First-principles data

Calculations on Cu4InLa3O8 (#166) with PBEsol yield an elastic constant C13 of 88.51 GPa, an elastic constant C33 of 225.4 GPa, an elastic constant C44 of 12.22 GPa, a Poisson's ratio (Hill average) of 0.390, a longitudinal speed of sound in a polycrystal of 5.136 km/s and a transverse speed of sound in a polycrystal of 2.183 km/s.
With PBEsol, we obtain for InPd5 (#123) an energy of formation of -0.21 eV per atom.
With HSE06, we obtain for W2Hf3 (#166) a calculated band gap of 0.00 eV.
With HSE12s, we obtain for Bi3YO4Se2 (#38) (-1% biaxial strain in the (001) plane) a calculated band gap of 2.18 eV.